{"formula": "Fe4Zn3GaAl4", "sg": "Imm2", "xc": "DFT-HSE06", "remark": "doubtful: it includes the strain energy of another functional's geometry", "E_form [eV per atom]": 0.29}
{"formula": "Pd3Cd2", "sg": "I4/mmm", "xc": "RPA@r2SCAN", "E_form [eV per atom]": -0.43}
{"formula": "HfRu2Al", "sg": "R-3m", "xc": "PET-OMat-S (machine-learned potential)", "E_form [eV per atom]": -0.73}
{"formula": "ordered Sn0.5Ge0.5S0.5Te0.5", "sg": "Cm", "xc": "SevenNet-0 (machine-learned potential)", "remark": "doubtful: it relaxed to a cell whose proportions differ from the given one's by over 8%", "E_form [eV per atom]": -0.25}
{"formula": "ordered Hg0.5Cd0.5SnSb2", "sg": "I-4", "xc": "DFT-r2SCAN", "E_form [eV per atom]": -0.04}
{"formula": "TiCoIrAl", "sg": "Pmmm", "xc": "DFT-r2SCAN", "E_form [eV per atom]": -0.80}
{"formula": "MnPtSe4", "sg": "P-1", "xc": "MS0", "remark": "doubtful: it includes the strain energy of another functional's geometry", "E_form [eV per atom]": -0.45}
{"formula": "NbVBr6", "sg": "I4/mmm", "xc": "DFT-r2SCAN", "E_form [eV per atom]": -1.05}